First-principles data

beta-silicon nitride (space group No. 176), erbium replacing silicon (Er_Si), charge -1, no free-carrier scattering, 1e20 defects/cm³, averaged over directions
functional: r2SCAN + T-matrix and Boltzmann transport
remark: this method missed its lab check on dopants that give free carriers; this method makes the pure crystal's conductivity far too high
LTC at room temperature with the defect modelled solely by its mass difference ΔM: 71.1 W/mK

α-gallium oxide, hydrogen replacing oxygen (H_O), charge +1, no free-carrier scattering, 1e20 defects/cm³, averaged over directions
functional: r2SCAN + T-matrix and Boltzmann transport
remark: this method missed its lab check on dopants that give free carriers; the defect's scattering is probably a little low
lattice thermal conductivity κ_L at room temperature for a boundary mean free path of 20 nm: 5.68 W/mK
lattice thermal conductivity κ_L at room temperature for a boundary mean free path of 100 nm: 8.70 W/mK
lattice thermal conductivity κ_L at room temperature for a boundary mean free path of 1000 nm: 12.8 W/mK

wurtzite gallium nitride, iron replacing gallium (Fe_Ga), neutral, 5 unpaired electrons, 1e20 defects/cm³, averaged over directions
functional: HSE06 (partly with r2SCAN force constants) + T-matrix and Boltzmann transport
remark: the same calculation in r2SCAN missed its lab check; leaves out scattering by the defect's spin or reorientation
lattice thermal conductivity κ_L at room temperature for a boundary mean free path of 20 nm: 20.9 W/mK
lattice thermal conductivity κ_L at room temperature for a boundary mean free path of 100 nm: 57.7 W/mK
lattice thermal conductivity κ_L at room temperature for a boundary mean free path of 1000 nm: 131 W/mK

wurtzite zinc oxide (space group No. 186), bismuth replacing zinc (Bi_Zn), charge +1, no free-carrier scattering, averaged over directions
functional: r2SCAN + T-matrix and Boltzmann transport
remark: this method missed its lab check on dopants that give free carriers; the defect's scattering is probably a little low
phononic thermal conductivity at room temperature with 1 × 10¹⁷ defects per cubic centimeter: 47.9 W/mK
300 K lattice thermal conductivity at a defect density of 1E18 cm-3: 46.5 W/mK
lattice thermal conductivity at room temperature for a defect concentration of 1 × 10¹⁹ cm⁻³: 39.7 W/mK
lattice thermal conductivity at room temperature for a defect concentration of 1 × 10²⁰ cm⁻³: 23.5 W/mK
κ_lat(300 K) at a defect concentration of 1×10²¹ cm⁻³: 7.58 W/mK

sapphire (alumina), nitrogen replacing oxygen (N_O), charge -1, no free-carrier scattering, 1e20 defects/cm³
functional: HSE06 (partly with r2SCAN force constants) + T-matrix and Boltzmann transport
remark: the same calculation in r2SCAN missed its lab check on dopants that give free carriers; the defect's scattering is probably a little low
phonon thermal conductivity normal to the c-axis at room temperature: 35.5 W/mK
κ_ph(300 K) along c: 37.2 W/mK

zinc-blende GeSi (space group F-43m), Al on Si's site, ordered model, charge -1, no free-carrier scattering
functional: PBEsol (partly with r2SCAN force constants) + T-matrix and Boltzmann transport
remark: the same calculation in r2SCAN missed its lab check on dopants that give free carriers; the change in the bonds probably reaches beyond the atoms calculated; the real, disordered material conducts heat much less well
phononic thermal conductivity at room temperature with 1 × 10¹⁷ defects per cubic centimeter: 109 W/mK
300 K lattice thermal conductivity at a defect density of 1E18 cm-3: 108 W/mK
lattice thermal conductivity at room temperature for a defect concentration of 1 × 10¹⁹ cm⁻³: 104 W/mK
lattice thermal conductivity at room temperature for a defect concentration of 1 × 10²⁰ cm⁻³: 81.5 W/mK
κ_lat(300 K) at a defect concentration of 1×10²¹ cm⁻³: 41.6 W/mK

B1 magnesium oxide, interstitial hydrogen (Hᵢ), charge +1, no free-carrier scattering, 1e20 defects/cm³
functional: PBEsol (partly with r2SCAN force constants) + T-matrix and Boltzmann transport
remark: the same calculation in r2SCAN missed its lab check on dopants that give free carriers; the defect's scattering is probably a little low
lattice thermal conductivity κ_L at room temperature for a boundary mean free path of 20 nm: 17.2 W/mK
lattice thermal conductivity κ_L at room temperature for a boundary mean free path of 100 nm: 26.5 W/mK
lattice thermal conductivity κ_L at room temperature for a boundary mean free path of 1000 nm: 34.7 W/mK

4H-silicon carbide, vanadium replacing silicon, 4H polytype, quasi-cubic (k) Si site, charge +1, no free-carrier scattering, 1e20 defects/cm³, averaged over directions
functional: PBEsol (partly with r2SCAN force constants) + T-matrix and Boltzmann transport
remark: the same calculation in r2SCAN missed its lab check on dopants that give free carriers; from a small supercell, whose images affect the defect strongly
LTC at room temperature with the defect modelled solely by its mass difference ΔM: 304 W/mK

zinc-blende gallium arsenide (space group No. 216), boron replacing gallium (B_Ga), neutral, 1e20 defects/cm³
functional: PBEsol (partly with r2SCAN force constants) + T-matrix and Boltzmann transport
remark: the same calculation in r2SCAN missed its lab check
LTC at room temperature with the defect modelled solely by its mass difference ΔM: 30.9 W/mK
LTC at room temperature with the defect modelled solely by changes in interatomic force constants: 29.0 W/mK

zinc-blende boron phosphide, interstitial chromium (Crᵢ), neutral, 1e20 defects/cm³
functional: PBEsol (partly with r2SCAN force constants) + T-matrix and Boltzmann transport
remark: the same calculation in r2SCAN missed its lab check; from a small supercell, whose images affect the defect strongly
κ_lat at room temperature with defect-induced IFC changes alone (defect mass set to zero): 246 W/mK

zinc-blende gallium antimonide, hydrogen replacing antimony (H_Sb), charge -2, H relaxed off the site, like an interstitial beside a vacancy, no free-carrier scattering
functional: r2SCAN + T-matrix and Boltzmann transport
remark: this method missed its lab check on dopants that give free carriers; the defect's scattering is probably a little low; rough, as it's largely extrapolated to long waves; rough, as an atom is too loosely held to be harmonic
κ_lat(300 K) at a defect concentration of 1×10²¹ cm⁻³: 2.61 W/mK

monoclinic HfO2 (space group P21/c), As on O's site, threefold O site, charge -1, As relaxed off the site, no free-carrier scattering, averaged over directions
functional: r2SCAN + T-matrix and Boltzmann transport
remark: this method missed its lab check on dopants that give free carriers; the defect's scattering is probably a little low; the host's anharmonic force constants fit less well than usual
phononic thermal conductivity at room temperature with 1 × 10¹⁷ defects per cubic centimeter: 13.0 W/mK
300 K lattice thermal conductivity at a defect density of 1E18 cm-3: 13.0 W/mK
lattice thermal conductivity at room temperature for a defect concentration of 1 × 10¹⁹ cm⁻³: 12.4 W/mK
lattice thermal conductivity at room temperature for a defect concentration of 1 × 10²⁰ cm⁻³: 9.39 W/mK
κ_lat(300 K) at a defect concentration of 1×10²¹ cm⁻³: 4.57 W/mK

w-aluminum nitride, strontium replacing aluminum (Sr_Al), charge -1, no free-carrier scattering, 1e20 defects/cm³, averaged over directions
functional: PBEsol (partly with r2SCAN force constants) + T-matrix and Boltzmann transport
remark: the same calculation in r2SCAN missed its lab check on dopants that give free carriers; the defect's scattering is probably a little low
lattice thermal conductivity κ_L at room temperature for a boundary mean free path of 20 nm: 26.5 W/mK
lattice thermal conductivity κ_L at room temperature for a boundary mean free path of 100 nm: 51.5 W/mK
lattice thermal conductivity κ_L at room temperature for a boundary mean free path of 1000 nm: 74.6 W/mK

cubic BAs (space group F-43m), Sb on B's site, charge +2, no free-carrier scattering
functional: HSE06 (partly with r2SCAN force constants) + T-matrix and Boltzmann transport
remark: the same calculation in r2SCAN missed its lab check on dopants that give free carriers; from a small supercell, whose images affect the defect strongly
phononic thermal conductivity at room temperature with 1 × 10¹⁷ defects per cubic centimeter: 1590 W/mK
300 K lattice thermal conductivity at a defect density of 1E18 cm-3: 1310 W/mK
lattice thermal conductivity at room temperature for a defect concentration of 1 × 10¹⁹ cm⁻³: 580 W/mK
lattice thermal conductivity at room temperature for a defect concentration of 1 × 10²⁰ cm⁻³: 151 W/mK
κ_lat(300 K) at a defect concentration of 1×10²¹ cm⁻³: 44.8 W/mK

zinc-blende indium phosphide (space group No. 216), niobium replacing indium (Nb_In), neutral, 2 unpaired electrons, 1e20 defects/cm³
functional: PBEsol (partly with r2SCAN force constants) + T-matrix and Boltzmann transport
remark: the same calculation in r2SCAN missed its lab check; leaves out scattering by the defect's spin or reorientation; from a small supercell, whose images affect the defect strongly
LTC at room temperature with the defect modelled solely by its mass difference ΔM: 45.6 W/mK
LTC at room temperature with the defect modelled solely by changes in interatomic force constants: 31.8 W/mK

diamond (carbon), indium at a substitutional site (In_C), charge -1, no free-carrier scattering
functional: PBEsol (partly with r2SCAN force constants) + T-matrix and Boltzmann transport
remark: the same calculation in r2SCAN missed its lab check on dopants that give free carriers; from a small supercell, whose images affect the defect strongly
phononic thermal conductivity at room temperature with 1 × 10¹⁷ defects per cubic centimeter: 2280 W/mK
300 K lattice thermal conductivity at a defect density of 1E18 cm-3: 2110 W/mK
lattice thermal conductivity at room temperature for a defect concentration of 1 × 10¹⁹ cm⁻³: 1440 W/mK
lattice thermal conductivity at room temperature for a defect concentration of 1 × 10²⁰ cm⁻³: 470 W/mK

diamond-cubic Ge (space group Fd-3m), Rh on Ge's site, charge -1, no free-carrier scattering, 1e20 defects/cm³
functional: HSE06 (partly with r2SCAN force constants) + T-matrix and Boltzmann transport
remark: the same calculation in r2SCAN missed its lab check on dopants that give free carriers; rough, as its electronic state depends on the k-points; rough, as an atom is too loosely held to be harmonic; the force constants are rough
lattice thermal conductivity κ_L at room temperature for a boundary mean free path of 20 nm: 6.52 W/mK
lattice thermal conductivity κ_L at room temperature for a boundary mean free path of 100 nm: 11.8 W/mK
lattice thermal conductivity κ_L at room temperature for a boundary mean free path of 1000 nm: 16.4 W/mK

zinc-blende gallium phosphide (space group No. 216), vacancy on the P sublattice, charge +1, no free-carrier scattering
functional: PBEsol (partly with r2SCAN force constants) + T-matrix and Boltzmann transport
remark: the same calculation in r2SCAN missed its lab check on dopants that give free carriers; the defect's scattering is probably a little low; a lower structure may have been missed; this charge state may not be the stable one; rough, as an atom is too loosely held to be harmonic
phononic thermal conductivity at room temperature with 1 × 10¹⁷ defects per cubic centimeter: 95.4 W/mK
300 K lattice thermal conductivity at a defect density of 1E18 cm-3: 85.6 W/mK
lattice thermal conductivity at room temperature for a defect concentration of 1 × 10¹⁹ cm⁻³: 54.3 W/mK
lattice thermal conductivity at room temperature for a defect concentration of 1 × 10²⁰ cm⁻³: 19.9 W/mK

BN (space group F-43m), Ge on B's site, charge +1, no free-carrier scattering, 1e20 defects/cm³
functional: PBEsol (partly with r2SCAN force constants) + T-matrix and Boltzmann transport
remark: the same calculation in r2SCAN missed its lab check on dopants that give free carriers; the defect's scattering is probably a little low; from a small supercell, whose images affect the defect strongly
LTC at room temperature with the defect modelled solely by changes in interatomic force constants: 623 W/mK

cubic indium oxide, interstitial iron (Feᵢ), charge +3, 5 unpaired electrons, no free-carrier scattering, 1e20 defects/cm³
functional: r2SCAN + T-matrix and Boltzmann transport
remark: this method missed its lab check on dopants that give free carriers; the defect's scattering is probably a little low; leaves out scattering by the defect's spin or reorientation
lattice thermal conductivity κ_L at room temperature for a boundary mean free path of 20 nm: 2.84 W/mK
lattice thermal conductivity κ_L at room temperature for a boundary mean free path of 100 nm: 3.78 W/mK
lattice thermal conductivity κ_L at room temperature for a boundary mean free path of 1000 nm: 5.15 W/mK

zinc-blende aluminum arsenide, cobalt replacing aluminum (Co_Al), charge -1, 3 unpaired electrons, no free-carrier scattering, 1e20 defects/cm³
functional: HSE06 (partly with r2SCAN force constants) + T-matrix and Boltzmann transport
remark: the same calculation in r2SCAN missed its lab check on dopants that give free carriers; leaves out scattering by the defect's spin or reorientation
LTC at room temperature with the defect modelled solely by its mass difference ΔM: 73.0 W/mK

rutile SnO2 (space group P42/mnm), Hf on Sn's site, neutral, 1e20 defects/cm³, averaged over directions
functional: HSE06 (partly with r2SCAN force constants) + T-matrix and Boltzmann transport
remark: the same calculation in r2SCAN missed its lab check
lattice thermal conductivity κ_L at room temperature for a boundary mean free path of 20 nm: 11.3 W/mK
lattice thermal conductivity κ_L at room temperature for a boundary mean free path of 100 nm: 20.2 W/mK
lattice thermal conductivity κ_L at room temperature for a boundary mean free path of 1000 nm: 30.8 W/mK

cubic indium arsenide (space group No. 216), interstitial copper (Cuᵢ), charge +1, no free-carrier scattering, 1e20 defects/cm³
functional: PBEsol (partly with r2SCAN force constants) + T-matrix and Boltzmann transport
remark: the same calculation in r2SCAN missed its lab check on dopants that give free carriers; the defect's scattering is probably a little low; the host's gap nearly or wholly closes in this functional
lattice thermal conductivity κ_L at room temperature for a boundary mean free path of 20 nm: 2.56 W/mK
lattice thermal conductivity κ_L at room temperature for a boundary mean free path of 100 nm: 4.79 W/mK
lattice thermal conductivity κ_L at room temperature for a boundary mean free path of 1000 nm: 8.59 W/mK

sphalerite zinc selenide, magnesium replacing zinc (Mg_Zn), neutral, 1e20 defects/cm³
functional: PBEsol (partly with r2SCAN force constants) + T-matrix and Boltzmann transport
remark: the same calculation in r2SCAN missed its lab check
lattice thermal conductivity κ_L at room temperature for a boundary mean free path of 20 nm: 3.70 W/mK
lattice thermal conductivity κ_L at room temperature for a boundary mean free path of 100 nm: 7.27 W/mK
lattice thermal conductivity κ_L at room temperature for a boundary mean free path of 1000 nm: 12.6 W/mK

c-silicon, interstitial arsenic (Asᵢ), charge +1, no free-carrier scattering
functional: HSE06 (partly with r2SCAN force constants) + T-matrix and Boltzmann transport
remark: the same calculation in r2SCAN missed its lab check on dopants that give free carriers; from a small supercell, whose images affect the defect strongly
phononic thermal conductivity at room temperature with 1 × 10¹⁷ defects per cubic centimeter: 173 W/mK
300 K lattice thermal conductivity at a defect density of 1E18 cm-3: 165 W/mK
lattice thermal conductivity at room temperature for a defect concentration of 1 × 10¹⁹ cm⁻³: 127 W/mK
lattice thermal conductivity at room temperature for a defect concentration of 1 × 10²⁰ cm⁻³: 63.4 W/mK

indium gallium zinc oxide (space group No. 160), scandium replacing zinc (Sc_Zn), ordered model, charge +1, no free-carrier scattering, 1e20 defects/cm³, averaged over directions
functional: HSE06 (partly with r2SCAN force constants) + T-matrix and Boltzmann transport
remark: the same calculation in r2SCAN missed its lab check on dopants that give free carriers; the defect's scattering is probably a little low; the real, disordered material conducts heat much less well
lattice thermal conductivity κ_L at room temperature for a boundary mean free path of 20 nm: 5.58 W/mK
lattice thermal conductivity κ_L at room temperature for a boundary mean free path of 100 nm: 10.1 W/mK
lattice thermal conductivity κ_L at room temperature for a boundary mean free path of 1000 nm: 17.2 W/mK

rutile germanium dioxide (space group No. 136), gallium replacing germanium (Ga_Ge), charge -1, no free-carrier scattering, 1e20 defects/cm³, averaged over directions
functional: r2SCAN + T-matrix and Boltzmann transport
remark: this method missed its lab check on dopants that give free carriers; the defect's scattering is probably a little low
LTC at room temperature with the defect modelled solely by changes in interatomic force constants: 51.3 W/mK

zinc-blende cadmium telluride (space group No. 216), zinc replacing cadmium (Zn_Cd), neutral
functional: HSE06 (partly with r2SCAN force constants) + T-matrix and Boltzmann transport
remark: the same calculation in r2SCAN missed its lab check; a lower structure may have been missed; this charge state may not be the stable one
phononic thermal conductivity at room temperature with 1 × 10¹⁷ defects per cubic centimeter: 6.62 W/mK
300 K lattice thermal conductivity at a defect density of 1E18 cm-3: 6.62 W/mK
lattice thermal conductivity at room temperature for a defect concentration of 1 × 10¹⁹ cm⁻³: 6.56 W/mK
lattice thermal conductivity at room temperature for a defect concentration of 1 × 10²⁰ cm⁻³: 6.11 W/mK
κ_lat(300 K) at a defect concentration of 1×10²¹ cm⁻³: 4.39 W/mK